Relaxed structures from a DFT study of a Ga vacancy near the interface of SiO2 on the polar faces of Al0.25Ga0.75N

They can include metastable forms and reference structures, such as a clean host or a free molecule. Learned potentials proposed many of the starting structures, and made any amorphous part.

A periodic cell (Al20Ga58H6N75O73Si33, charge +1), relaxed in r2SCAN:
265
Lattice="11.4786 0 0 -0.4415 11.4701 0 0.8757 -0.6175 24.9292" pbc="T T T"
N 2.3 8.812 0.426
N 8.487 7.156 0.483
N 4.613 11.045 0.583
N 9.401 4.136 0.69
N 6.236 4.876 0.747
N 3.292 5.703 0.72
N 0.158 6.429 0.701
N 5.416 7.915 0.682
N 1.036 3.373 0.848
N 10.729 9.543 0.811
N 7.772 10.31 0.844
N 1.881 0.386 0.88
N 10.377 1.112 0.935
N 7.222 1.885 0.873
N 4.125 2.684 0.947
Ga 8.027 5.389 1.244
Ga 10.287 7.696 1.214
Ga 4.084 9.282 1.205
Ga 6.777 0.066 1.344
Ga 3.729 0.828 1.321
Ga 11.157 4.68 1.327
Ga 1.917 7.021 1.259
Ga 7.213 8.497 1.296
Al 1.035 10.027 1.262
Ga 9.015 2.371 1.404
Ga 2.783 3.964 1.422
Al 5.016 6.16 1.371
Al 9.478 10.832 1.427
Al 0.611 1.628 1.476
Ga 5.902 3.151 1.492
N 1.037 9.726 3.111
N 3.915 0.905 3.249
N 8.034 5.436 3.242
N 10.258 7.691 3.205
N 4.11 9.212 3.221
N 6.774 0.073 3.306
N 0.488 1.777 3.312
N 11.16 4.705 3.282
N 5.01 6.212 3.278
N 1.978 6.983 3.256
N 7.156 8.47 3.254
N 9.432 10.779 3.309
N 8.957 2.394 3.357
N 5.917 3.205 3.411
N 2.811 3.999 3.364
Ga 10.32 1.098 3.946
Ga 9.39 4.202 3.922
Al 6.319 4.978 3.922
Al 3.276 5.741 3.913
Ga 0.173 6.494 3.871
Ga 8.506 7.212 3.893
Al 5.424 7.979 3.865
Al 2.394 8.748 3.886
Ga 10.793 9.498 3.856
Ga 7.66 10.248 3.92
Ga 4.557 10.986 3.937
Ga 7.193 1.857 3.971
Ga 4.11 2.654 3.957
Ga 1.038 3.453 3.96
N 6.329 4.978 5.819
N 3.239 5.76 5.817
N 0.188 6.461 5.849
N 8.523 7.247 5.848
N 5.416 8.027 5.782
N 2.411 8.737 5.814
N 10.77 9.512 5.807
N 10.305 1.11 5.879
N 7.186 1.836 5.907
N 4.123 2.665 5.894
N 0.997 3.468 5.891
N 9.443 4.214 5.873
N 7.625 10.305 5.878
N 4.606 11.003 5.897
N 1.94 0.367 6.027
Ga 0.595 1.654 6.446
Al 1.93 6.984 6.423
Ga 1.056 10.02 6.421
Al 6.772 0.084 6.491
Ga 3.73 0.855 6.465
Ga 8.972 2.402 6.458
Ga 5.907 3.195 6.492
Ga 2.786 3.97 6.463
Al 11.179 4.714 6.455
Ga 8.082 5.466 6.518
Ga 5.016 6.25 6.508
Ga 10.302 7.745 6.458
Ga 7.176 8.503 6.502
Al 4.144 9.252 6.463
Ga 9.432 10.774 6.453
N 11.185 4.678 8.341
N 1.933 6.964 8.325
N 6.77 0.107 8.387
N 3.692 0.897 8.445
N 0.647 1.592 8.424
N 8.978 2.388 8.378
N 5.875 3.234 8.446
N 2.816 3.927 8.399
N 10.28 7.775 8.409
N 4.183 9.233 8.375
N 1.068 10.091 8.421
N 9.443 10.766 8.392
N 8.04 5.448 8.472
N 5.065 6.249 8.504
N 7.138 8.482 8.469
Al 4.13 2.69 8.94
Ga 0.124 6.473 8.945
Ga 2.387 8.759 8.925
Al 1.967 0.371 9.03
Ga 10.301 1.101 8.973
Ga 7.21 1.91 9.029
Ga 1.036 3.411 9.029
Ga 9.419 4.169 9.019
Ga 3.279 5.696 9.036
Ga 7.663 10.28 9.013
Ga 4.574 11.039 9.037
Al 6.327 4.955 9.138
Ga 8.519 7.242 9.107
Ga 10.78 9.538 9.081
Al 5.428 8.009 9.161
N 4.093 2.729 10.781
N 10.309 1.117 10.876
N 9.438 4.104 10.928
N 0.16 6.491 10.87
N 2.368 8.687 10.861
N 7.703 10.29 10.929
N 2.002 0.391 10.987
N 7.262 1.916 10.979
N 0.996 3.309 10.981
N 3.205 5.72 11.026
N 4.542 11.024 11.022
N 6.32 4.932 11.097
N 8.543 7.245 11.052
N 10.84 9.579 11.088
Al 1.88 6.956 11.207
N 5.349 8.079 11.153
Ga 6.804 0.114 11.53
Ga 3.814 1.002 11.522
Ga 11.195 4.676 11.521
Al 0.56 1.531 11.558
Al 9.028 2.371 11.557
Ga 5.833 3.083 11.587
Ga 2.755 3.893 11.632
Ga 1.195 10.058 11.598
Ga 9.44 10.832 11.561
Ga 8.164 5.405 11.663
Ga 10.336 7.737 11.737
Ga 7.223 8.542 11.698
Al 3.951 9.338 11.666
Ga 4.983 6.216 11.808
O 5.067 1.966 13.023
O 2.66 9.777 13.104
O 11.725 0.931 13.172
O 9.333 2.129 13.244
H 2.772 3.741 13.16
O 6.955 -0.057 13.299
O 11.394 5.149 13.257
H 10.543 7.863 13.259
O 8.699 5.243 13.373
O 7.53 8.915 13.465
O 4.989 6.012 13.627
O 9.095 11.032 13.736
Si 10.312 1.074 13.963
Si 7.503 10.409 14.054
Si 10.086 5.233 14.189
Si 5.202 2.273 14.637
O 3.274 7.7 14.557
O 6.387 3.408 14.746
Si 3.003 9.283 14.674
Si 4.129 6.361 14.949
O 4.401 10.04 14.89
O 3.725 2.734 15.115
O 10.159 3.997 15.217
O 2.977 5.239 15.223
O 10.097 6.557 15.159
O 10.638 1.454 15.494
O 5.594 1.017 15.559
O 6.917 10.482 15.57
O 1.153 3.238 15.68
Si 2.685 3.757 15.816
O 1.9 9.535 15.824
O 7.751 5.596 15.868
Si 5.365 10.916 15.855
Si 11.069 2.952 16.016
Si 7.118 4.082 16.045
O 5.02 6.603 16.32
Si 8.944 6.675 16.276
O 8.641 8.274 16.504
O 10.93 9.652 16.638
O 8.128 3.017 16.725
O 5.908 4.286 17.109
Si 0.973 9.386 17.168
Si 9.481 9.395 17.344
O 4.858 10.562 17.338
O 2.986 3.788 17.38
O 10.614 3.062 17.576
Si 5.576 5.779 17.646
O 8.628 10.752 17.617
O 9.461 6.18 17.73
O 1.074 7.923 17.905
Si 9.054 2.97 18.069
O 1.441 10.526 18.242
O 6.911 6.292 18.463
Si 3.13 4.61 18.744
O 4.382 5.645 18.716
O 9.879 8.908 18.842
Si 5.364 -0.463 18.895
Si 8.472 0.037 18.947
O 8.862 1.592 18.867
Si 8.417 5.786 18.91
O 1.82 5.531 18.969
O 6.897 -0.087 19.14
O 4.488 0.89 19.112
O 8.56 4.173 19.054
Si 1.375 7.057 19.272
Si 1.685 -0.376 19.765
O 3.399 3.432 19.804
O 4.445 9.723 19.783
O 2.097 1.176 19.962
O 2.595 7.808 20.017
Si 3.581 1.852 20.073
Si 9.95 9.838 20.181
O 11.189 10.866 20.184
O 8.889 6.502 20.275
O 11.565 6.882 20.261
O 8.654 10.783 20.259
Si 3.265 9.103 20.712
O 2.146 10.267 20.82
Si 10.176 7.122 21.045
O 10.037 8.715 21.322
O 4.329 1.885 21.504
O 5.793 -0.263 22.069
O 3.648 8.658 22.236
Si 5.243 1.147 22.586
O 10.097 6.445 22.552
O 5.349 4.164 23.232
O 1.557 7.295 23.226
O 6.15 8.622 23.155
O 11.481 4.259 23.288
O 2.752 4.678 23.345
O 6.441 1.919 23.372
O 10.195 1.895 23.393
O 8.781 4.089 23.386
O 7.396 6.237 23.391
O 1.557 0.864 23.506
O 4.68 6.588 23.529
Si 2.702 8.361 23.538
Ga 6.009 10.359 23.512
O 8.194 -0.573 23.569
O 8.734 8.315 23.572
O 10.331 10.342 23.622
O 4.137 0.626 23.736
Ga 7.02 3.702 23.721
Ga 1.192 5.558 23.668
Si 8.954 6.727 23.667
O 2 9.842 23.681
Si 10.209 3.444 23.798
Si 4.203 5.056 23.843
Si 6.147 7.219 23.83
Ga 11.291 0.579 23.871
Si 2.723 -0.078 24.038
Si 8.855 9.845 23.997
H 11.532 9.024 24.721
H 8.063 1.239 24.776
H 1.949 2.743 24.751
H 5.082 2.106 24.861

A periodic cell (Al20Ga58H6N75O73Si33, charge +2, net moment 1 μB), relaxed in r2SCAN:
265
Lattice="11.4786 0 0 -0.4415 11.4701 0 0.8757 -0.6175 24.9292" pbc="T T T"
N 2.333 8.778 0.42
N 8.516 7.131 0.493
N 4.713 10.993 0.501
N 9.439 4.122 0.711
N 3.324 5.665 0.735
N 0.189 6.386 0.713
N 5.441 7.906 0.666
Ga 3.83 0.829 0.83
N 6.269 4.864 0.753
N 10.759 9.501 0.829
N 7.812 10.3 0.842
N 1.945 0.336 0.884
N 7.28 1.874 0.865
N 4.188 2.686 0.935
N 10.475 1.094 1.029
N 1.074 3.291 0.968
Ga 10.309 7.652 1.228
Ga 4.114 9.271 1.192
Al 1.067 9.98 1.224
Ga 6.833 0.059 1.337
Ga 8.057 5.375 1.264
Ga 1.947 6.982 1.263
Ga 7.24 8.484 1.289
Ga 9.069 2.358 1.416
Ga 11.191 4.645 1.356
Al 5.047 6.152 1.374
Al 9.515 10.806 1.44
Ga 5.971 3.146 1.514
Ga 2.825 3.937 1.459
Al 0.71 1.534 1.581
N 1.024 9.71 3.102
N 10.265 7.671 3.211
N 7.16 8.474 3.245
N 4.103 9.304 3.197
N 6.779 0.097 3.286
N 11.202 4.643 3.307
N 8.048 5.429 3.253
N 5.02 6.23 3.277
N 2.005 6.965 3.258
N 9.435 10.768 3.319
N 9.014 2.395 3.362
N 5.939 3.203 3.418
N 2.862 3.912 3.392
N 0.797 1.484 3.553
Ga 4.478 11.213 3.837
Ga 4.18 2.479 3.918
Ga 9.405 4.208 3.947
Al 6.325 4.98 3.927
Al 3.302 5.71 3.917
Ga 0.18 6.472 3.876
Ga 8.503 7.207 3.899
Al 5.419 8.024 3.856
Al 2.421 8.733 3.865
Ga 10.745 9.455 3.859
Ga 7.625 10.255 3.914
Ga 10.234 1.06 3.994
Ga 7.225 1.87 3.966
Ga 1.089 3.489 4.024
N 1.591 0.547 4.191
N 1.652 0.5 5.48
N 6.314 4.995 5.821
N 3.231 5.771 5.812
N 0.178 6.486 5.848
N 5.4 8.054 5.77
N 2.402 8.77 5.785
N 10.754 9.54 5.801
N 4.566 11.041 5.848
N 10.255 1.134 5.893
N 7.168 1.856 5.901
N 4.089 2.663 5.875
N 0.982 3.516 5.919
N 9.432 4.238 5.888
N 8.512 7.268 5.851
N 7.604 10.322 5.87
Al 1.922 6.996 6.423
Al 4.137 9.282 6.446
Ga 1.032 9.986 6.411
Al 6.764 0.103 6.485
Ga 3.853 0.91 6.534
Ga 0.488 1.757 6.515
Ga 8.93 2.441 6.489
Ga 5.899 3.222 6.498
Ga 2.785 3.994 6.488
Al 11.156 4.758 6.486
Ga 8.066 5.491 6.536
Ga 5.006 6.276 6.516
Ga 10.286 7.759 6.474
Ga 7.16 8.52 6.511
Ga 9.401 10.785 6.479
N 1.92 6.999 8.314
N 6.74 0.133 8.378
N 3.647 0.916 8.421
N 0.636 1.609 8.408
N 8.959 2.414 8.393
N 5.85 3.253 8.444
N 2.801 3.955 8.408
N 11.171 4.705 8.357
N 10.273 7.806 8.412
N 4.17 9.264 8.356
N 1.066 10.154 8.351
N 9.423 10.793 8.396
N 8.025 5.473 8.48
N 5.05 6.275 8.503
N 7.122 8.507 8.468
Ga 2.372 8.794 8.919
Ga 10.283 1.125 9.002
Al 4.105 2.723 8.971
Ga 9.404 4.198 9.047
Ga 0.115 6.502 8.969
Ga 7.642 10.305 9.027
Al 1.939 0.403 9.065
Ga 7.19 1.933 9.051
Ga 1.021 3.435 9.066
Ga 3.262 5.729 9.057
Ga 8.507 7.27 9.126
Ga 10.77 9.573 9.089
Ga 4.555 11.056 9.06
Al 6.31 4.981 9.155
Al 5.411 8.034 9.168
N 4.076 2.756 10.793
N 2.346 8.726 10.846
N 10.293 1.145 10.89
N 9.425 4.129 10.947
N 0.148 6.522 10.883
N 7.687 10.318 10.935
N 1.989 0.421 10.997
N 7.243 1.942 10.993
N 0.983 3.335 10.996
N 3.188 5.757 11.032
N 4.521 11.054 11.027
N 6.307 4.957 11.107
N 8.529 7.272 11.059
N 10.83 9.614 11.076
Al 1.865 6.992 11.23
N 5.329 8.106 11.153
Ga 6.788 0.138 11.548
Ga 11.187 4.702 11.544
Ga 3.806 1.04 11.563
Al 0.542 1.563 11.581
Al 9.014 2.396 11.582
Ga 5.81 3.111 11.607
Ga 1.177 10.089 11.616
Ga 9.426 10.858 11.58
Ga 2.737 3.925 11.677
Ga 8.153 5.436 11.686
Ga 7.207 8.565 11.706
Al 3.93 9.363 11.673
Ga 4.966 6.239 11.827
Ga 10.322 7.773 11.763
O 5.037 1.969 13.035
O 2.65 9.778 13.111
O 11.71 0.941 13.183
H 2.792 3.81 13.193
O 6.938 -0.045 13.312
O 9.316 2.14 13.264
O 11.399 5.169 13.274
H 10.531 7.907 13.275
O 8.705 5.272 13.387
O 7.512 8.929 13.47
O 4.976 6.014 13.641
O 9.082 11.043 13.734
Si 10.298 1.087 13.979
Si 7.49 10.421 14.065
Si 10.092 5.248 14.208
O 3.266 7.699 14.56
Si 5.186 2.278 14.655
O 6.377 3.409 14.746
Si 3.001 9.281 14.686
O 4.397 10.042 14.896
Si 4.124 6.365 14.971
O 3.717 2.736 15.145
O 10.155 3.998 15.22
O 10.104 6.559 15.19
O 2.983 5.244 15.282
O 10.63 1.458 15.51
O 5.587 1.02 15.568
O 6.911 10.49 15.584
O 1.146 3.245 15.704
O 1.907 9.532 15.843
Si 2.679 3.755 15.853
O 7.749 5.596 15.881
Si 5.356 10.921 15.865
Si 11.06 2.958 16.031
Si 7.11 4.084 16.048
O 5.023 6.623 16.334
Si 8.944 6.67 16.297
O 8.64 8.268 16.528
O 8.114 3.016 16.732
O 10.944 9.632 16.661
O 5.895 4.293 17.106
Si 0.985 9.364 17.186
O 4.844 10.575 17.349
O 2.97 3.756 17.423
Si 9.491 9.382 17.36
O 10.599 3.067 17.589
O 8.65 10.746 17.629
Si 5.571 5.784 17.653
O 9.454 6.173 17.753
O 1.095 7.896 17.915
Si 9.039 2.968 18.076
O 1.455 10.492 18.277
O 6.903 6.289 18.481
O 4.379 5.638 18.726
Si 3.141 4.59 18.775
O 8.847 1.589 18.874
Si 8.405 5.777 18.925
O 9.89 8.898 18.863
Si 4.936 10.99 18.91
Si 8.485 0.028 18.953
O 1.831 5.508 19.024
O 8.541 4.163 19.07
O 6.914 -0.13 19.153
O 4.521 0.878 19.182
Si 1.38 7.038 19.287
Si 1.699 -0.391 19.789
O 3.441 3.42 19.848
O 4.458 9.696 19.788
O 2.099 1.168 19.969
Si 3.582 1.836 20.108
O 2.583 7.805 20.053
Si 9.959 9.826 20.199
O 11.214 10.834 20.234
O 8.88 6.486 20.298
O 11.562 6.877 20.267
O 8.676 10.788 20.273
Si 3.277 9.095 20.72
O 2.184 10.284 20.858
Si 10.175 7.108 21.048
O 10.023 8.7 21.346
O 4.265 1.833 21.588
O 5.817 -0.28 22.041
O 3.669 8.656 22.255
Si 5.277 1.117 22.585
O 10.127 6.416 22.559
O 6.201 8.55 23.072
O 1.59 7.236 23.229
O 5.375 4.118 23.252
O 11.514 4.202 23.294
O 6.452 1.881 23.401
O 8.816 4.04 23.391
O 2.778 4.618 23.378
O 7.433 6.189 23.405
Ga 6.132 10.289 23.389
O 1.598 0.858 23.503
O 10.214 1.844 23.473
O 4.704 6.547 23.534
Si 2.725 8.309 23.534
O 7.846 10.862 23.509
O 8.768 8.283 23.599
Ga 7.056 3.689 23.725
Ga 1.217 5.504 23.671
Si 8.989 6.692 23.675
O 1.974 9.78 23.702
O 10.414 10.314 23.698
O 4.186 0.513 23.795
Si 10.24 3.408 23.821
Si 6.179 7.178 23.811
Ga 11.344 0.561 23.935
Si 4.229 5.015 23.854
Si 2.702 -0.145 24.021
Si 8.925 9.813 24.001
H 11.545 8.976 24.741
H 8.129 1.246 24.767
H 5.196 2.242 24.86
H 1.956 2.593 24.871

A periodic cell (Al20Ga58H6N75O73Si33, charge +2, net moment 1 μB), relaxed in r2SCAN:
265
Lattice="11.4786 0 0 -0.4415 11.4701 0 0.8757 -0.6175 24.9292" pbc="T T T"
N 2.288 8.829 0.401
N 8.487 7.148 0.488
N 4.652 11.015 0.5
Ga 3.738 0.848 0.704
N 9.399 4.134 0.69
N 3.289 5.705 0.719
N 0.151 6.431 0.694
N 5.414 7.921 0.654
N 1.861 0.383 0.797
N 1.033 3.372 0.833
N 6.234 4.871 0.752
N 10.739 9.545 0.816
N 7.784 10.312 0.832
N 10.39 1.115 0.913
N 7.231 1.888 0.864
N 4.13 2.692 0.944
Ga 8.033 5.388 1.248
Ga 1.903 7.028 1.249
Ga 10.288 7.703 1.225
Ga 4.072 9.274 1.15
Ga 6.794 0.067 1.292
Ga 11.152 4.684 1.333
Ga 7.219 8.496 1.279
Al 1.037 10.036 1.287
Ga 9.033 2.369 1.408
Ga 2.76 3.973 1.412
Al 5.014 6.163 1.358
Al 9.493 10.843 1.42
Al 0.614 1.629 1.485
Ga 5.921 3.15 1.492
N 1.08 9.828 3.12
N 8.032 5.444 3.243
N 1.98 6.991 3.248
N 10.255 7.729 3.209
N 7.151 8.485 3.244
N 4.102 9.209 3.192
N 6.743 0.094 3.27
N 0.587 1.726 3.312
N 11.161 4.719 3.285
N 5.007 6.208 3.271
N 9.444 10.804 3.301
N 8.962 2.395 3.357
N 5.899 3.192 3.413
N 2.788 4.018 3.355
N 3.439 0.806 3.479
Al 2.353 8.754 3.847
Ga 10.825 9.529 3.82
Ga 10.374 1.125 3.907
Ga 0.995 3.44 3.935
Ga 9.395 4.208 3.914
Al 6.335 4.991 3.916
Al 3.254 5.775 3.901
Ga 0.154 6.507 3.854
Ga 8.518 7.225 3.881
Al 5.434 7.961 3.855
Ga 7.69 10.263 3.895
N 2.448 0.472 3.969
Ga 7.219 1.865 3.97
Ga 4.142 2.892 4.021
Ga 4.706 10.842 3.957
N 6.321 4.976 5.814
N 3.239 5.761 5.809
N 0.188 6.476 5.844
N 8.524 7.262 5.843
N 5.411 8.039 5.773
N 2.413 8.755 5.801
N 10.791 9.549 5.797
N 10.328 1.116 5.862
N 7.186 1.841 5.904
N 4.096 2.648 5.9
N 1 3.476 5.883
N 9.443 4.224 5.871
N 7.623 10.322 5.86
N 4.59 11.014 5.876
Al 1.927 6.979 6.426
Al 6.794 0.097 6.508
Ga 0.501 1.76 6.539
Ga 8.973 2.419 6.461
Ga 5.928 3.204 6.522
Ga 2.765 3.994 6.499
Al 11.17 4.74 6.459
Ga 8.085 5.479 6.522
Ga 5.015 6.256 6.519
Ga 10.301 7.756 6.46
Ga 7.179 8.515 6.503
Al 4.14 9.243 6.481
Ga 1.04 9.916 6.505
Ga 9.435 10.789 6.456
Ga 3.777 0.864 6.552
N 11.191 4.685 8.341
N 1.937 6.978 8.318
N 6.763 0.116 8.39
N 0.662 1.589 8.426
N 8.982 2.393 8.376
N 2.817 3.937 8.413
N 10.288 7.792 8.407
N 4.184 9.245 8.38
N 1.081 10.113 8.424
N 9.444 10.776 8.387
N 3.685 0.901 8.454
N 5.871 3.238 8.454
N 8.041 5.456 8.47
N 5.065 6.258 8.506
N 7.139 8.494 8.464
Ga 10.294 1.101 9.004
Al 4.126 2.708 8.981
Ga 9.423 4.179 9.033
Ga 0.128 6.484 8.963
Ga 2.396 8.757 8.959
Ga 7.668 10.287 9.028
Al 1.968 0.382 9.081
Ga 7.217 1.919 9.053
Ga 1.038 3.426 9.074
Ga 3.278 5.712 9.066
Ga 8.524 7.253 9.117
Ga 10.771 9.552 9.114
Ga 4.581 11.04 9.078
Al 6.33 4.968 9.156
Al 5.434 8.017 9.175
N 4.094 2.743 10.801
N 10.311 1.127 10.892
N 9.44 4.112 10.935
N 0.16 6.503 10.879
N 2.365 8.696 10.88
N 7.707 10.303 10.936
N 2.01 0.406 11.012
N 7.262 1.927 10.993
N 0.997 3.319 10.999
N 3.204 5.736 11.039
N 4.54 11.037 11.04
N 6.324 4.943 11.105
N 8.546 7.258 11.052
N 10.843 9.598 11.096
N 5.349 8.09 11.156
Al 1.875 6.964 11.254
Ga 6.809 0.123 11.55
Ga 11.198 4.686 11.544
Ga 3.826 1.025 11.576
Al 0.559 1.546 11.586
Al 9.032 2.382 11.58
Ga 5.829 3.097 11.61
Ga 1.194 10.073 11.634
Ga 9.442 10.844 11.596
Ga 2.753 3.905 11.683
Ga 8.17 5.421 11.677
Ga 7.227 8.55 11.706
Al 3.951 9.347 11.689
Ga 4.984 6.224 11.825
Ga 10.336 7.752 11.766
O 5.054 1.955 13.037
O 2.657 9.791 13.116
O 11.722 0.927 13.188
H 2.792 3.78 13.197
O 6.955 -0.057 13.313
O 9.331 2.128 13.261
O 11.414 5.161 13.271
H 10.546 7.876 13.278
O 8.722 5.26 13.377
O 7.53 8.915 13.47
O 4.994 6.006 13.637
O 9.095 11.031 13.738
Si 10.31 1.077 13.984
Si 7.503 10.406 14.067
Si 10.105 5.242 14.205
O 3.275 7.696 14.537
Si 5.199 2.27 14.657
O 6.388 3.401 14.744
Si 3.004 9.278 14.685
O 4.404 10.032 14.897
Si 4.13 6.362 14.958
O 3.729 2.731 15.141
O 10.163 3.989 15.213
O 10.112 6.553 15.185
O 2.985 5.241 15.252
O 10.639 1.451 15.513
O 5.599 1.011 15.568
O 6.918 10.475 15.583
O 1.154 3.237 15.69
Si 2.685 3.756 15.836
O 1.904 9.522 15.834
O 7.756 5.592 15.87
Si 5.365 10.911 15.865
Si 11.07 2.954 16.028
Si 7.118 4.081 16.045
O 5.023 6.621 16.323
Si 8.949 6.668 16.289
O 8.64 8.266 16.516
O 10.933 9.64 16.643
O 8.122 3.015 16.731
O 5.899 4.294 17.098
Si 0.973 9.371 17.174
O 4.853 10.565 17.347
O 2.973 3.776 17.403
Si 9.484 9.384 17.351
O 10.61 3.071 17.585
Si 5.573 5.785 17.644
O 8.636 10.744 17.622
O 9.458 6.172 17.746
O 1.077 7.908 17.909
Si 9.049 2.97 18.074
O 1.441 10.511 18.251
O 6.906 6.289 18.469
O 4.379 5.649 18.715
Si 3.134 4.608 18.757
Si 8.481 0.033 18.948
O 8.866 1.589 18.87
Si 8.408 5.778 18.919
O 9.886 8.901 18.851
Si 4.933 10.999 18.904
O 1.825 5.525 19.001
O 6.907 -0.097 19.147
O 8.547 4.164 19.065
O 4.502 0.882 19.152
Si 1.371 7.051 19.281
Si 1.688 -0.376 19.765
O 3.424 3.434 19.822
O 4.465 9.704 19.785
O 2.084 1.185 19.939
O 2.577 7.819 20.036
Si 3.568 1.85 20.075
Si 9.954 9.829 20.189
O 11.205 10.842 20.212
O 8.878 6.488 20.291
O 11.557 6.879 20.265
O 8.664 10.784 20.265
Si 3.272 9.109 20.709
O 2.184 10.303 20.822
Si 10.169 7.112 21.045
O 10.017 8.703 21.333
O 4.266 1.866 21.545
O 5.794 -0.255 22.022
O 3.654 8.672 22.244
Si 5.249 1.143 22.56
O 10.109 6.431 22.558
O 6.178 8.565 23.056
O 1.561 7.261 23.199
O 5.336 4.129 23.256
O 11.484 4.226 23.285
O 1.517 0.872 23.398
O 6.413 1.898 23.403
O 10.148 1.883 23.398
O 8.781 4.089 23.387
O 2.744 4.653 23.356
O 7.403 6.198 23.392
Ga 6.092 10.3 23.366
O 4.684 6.568 23.513
Si 2.676 8.351 23.512
O 7.797 10.876 23.531
O 8.726 8.288 23.587
O 1.915 9.809 23.605
O 10.361 10.319 23.612
O 4.117 0.547 23.731
Ga 7.024 3.714 23.714
Ga 1.18 5.538 23.657
Si 8.962 6.698 23.668
Si 10.204 3.43 23.798
Si 4.193 5.046 23.84
Si 6.155 7.192 23.795
Si 2.612 -0.12 23.949
Ga 11.263 0.578 23.857
Si 8.893 9.819 23.982
H 1.937 2.765 24.737
H 11.552 9.022 24.726
H 8.083 1.266 24.766
H 5.151 2.27 24.872
